Calculated properties

La₄B₂O₂N₃ in Cm, #8 by DFT (PBEsol) → mean distance from N to its nearest neighbour 1.818 Å, mean distance from O to its nearest neighbour 1.492 Å
CrYO₄ in I4₁/amd, #141, (110)-oriented surface, t_film = 10.0 Å by BLYP → net moment 0.17 μB/atom
IrSrGe₃ in I4mm, #107, (100)-oriented surface, t_film = 6.7 Å by DFT (r2SCAN) → surface energy 0.94 J/m2
Nb₂Ta₂CN₃ in P3̄m1, #164, O dopant on a N site (next to 6 Ta), x_O = 16.7% by hybrid DFT (HSE06) → density of states within about 0.4 eV of the Fermi level 0.291 states/eV per atom
Hg2Zn3SeS2Te2 in Cm by vdW-DF2 → energy of mixing from Hg2Zn3Se3Te2 and Hg2Zn3S3Te2 in the Cm structure 1.807 meV/atom
Cd₃Mg₃S₄Te₂ in Pm, #6, neutral S vacancy (next to 3 Cd and 1 Mg), vs. pure elements, 24 atoms/cell by AM05 (remark: doubtful: it includes the strain energy of another functional's geometry) → defect formation energy 2.74 eV
ilmenite-type ZnGeO₃, Te dopant on a Zn site, 1-in-8 replacement by hybrid DFT (HSE06) → substitution energy 6.21 eV
AlNiCuTi in F4̄3m, #216 by MACE-MPA-0 (machine-learned potential) → energy of mixing from TiCu2Al and TiNi2Al in the Fm-3m structure -2.210 meV/atom